Simulation summary

Sc2InAlN4 (C2/m) / PET-OMat-S (machine-learned potential) / lowest optical phonon frequency at Γ (imaginary shown as negative) 142.9 cm⁻¹
ScYAl2O6 (Imm2, #44) / MACE-MPA-0 (machine-learned potential) / lowest optical phonon frequency at Γ (imaginary shown as negative) -75.81 cm⁻¹
ordered Cd0.5Hg0.5S0.5Te0.5 (P3m1, #156), (0001)-plane biaxial strain: -1.5%, cell clamped out of plane / Stillinger-Weber (force field) / lowest optical phonon frequency at Γ (imaginary shown as negative) 56.10 cm⁻¹
L10 AuCu (P4/mmm, #123) / r²SCAN / lowest optical phonon frequency at Γ (imaginary shown as negative) 135.7 cm⁻¹
ordered Sn0.5Si1.5GeC (Pmm2, #25) / GFN1-xTB (tight binding) / lowest optical phonon frequency at Γ (imaginary shown as negative) 73.18 cm⁻¹
Sc4In3N7 (C2/m, #12) / PBE / lowest optical phonon frequency at Γ (imaginary shown as negative) 127.0 cm⁻¹ / mean clamped-ion dielectric constant 9.620 / direction-averaged n(0) 3.102
wurtzite CdS / optB88-vdW / lowest optical phonon frequency at Γ (imaginary shown as negative) 38.67 cm⁻¹
SnGeO4 (Cmmm) / PBE / lowest optical phonon frequency at Γ (imaginary shown as negative) 117.4 cm⁻¹